Calculated properties

Compound	Symmetry	Functional	Result
CrW5Os2S8	P1	DFT (PBEsol)	density of states within about 0.4 eV of the Fermi energy 0.432 states/eV per atom; G_Hill 87.61 GPa; isotropic Young's modulus in the Voigt–Reuss–Hill (VRH) scheme 226.5 GPa; maximum zone-centre phonon frequency ω_max of the modelled cell 502.3 1/cm; mixing enthalpy with respect to P-1 W3OsS4 and P-1 Cr3OsS4 5.649 meV/atom; Voigt-Reuss-Hill Poisson ratio ν_VRH 0.292
cesium iodide (CsI4)	P21/c	DFT (PBEsol)	formation enthalpy -0.94 eV per atom